Ni-doped Σ3 (112)[11̄0] symmetric tilt grain boundary of fcc Rh (substituting for Rh 3.6 Å from the boundary plane, one solute atom per 0.71 nm²) was studied in r²SCAN (remark: this method missed its lab check), where its segregation energy relative to a substitutional site in bulk Rh (negative = favorable segregation) equals -0.08 eV.
Within r²SCAN, Sn at the coincidence interface of Rh(111) with Ta-terminated WC-type TaN(0001) (substituting on the most open Rh site, one solute atom per 1.00 nm², matched at 16:13 surface cells, rotated by 13.9°, TaN strained by 1.5% and 1.5%) (remark: not checked against measurements; an idealized interface, with no sites tried inside the TaN) is found to have a segregation energy relative to a substitutional site in bulk Rh (negative = favorable segregation) of 0.81 eV.
the Rh(111)/double-layer graphene coincidence interface containing Mn (one solute atom per 0.81 nm², matched at 13:16 surface cells, rotated by 13.9°, graphene strained by -1.6% and -1.6%) was studied in r2SCAN+rVV10 (remark: not checked against measurements; an idealized interface, with no sites tried inside the graphene), where its ΔE_seg for the most stable segregation site, bulk Rh substitutional reference (negative = attractive) equals -0.27 eV.
Within r²SCAN, Sn segregant at the coincidence interface between Rh(111) and β-Si₃N₄(0001) (substituting on the most open Rh site, one solute atom per 1.56 nm², matched at 25:3 surface cells, rotated by 30°, Si3N4 strained by 2% and 2%) (remark: not checked against measurements; an idealized interface, with no sites tried inside the Si3N4) is found to have a segregation energy relative to a substitutional site in bulk Rh (negative = favorable segregation) of -0.51 eV.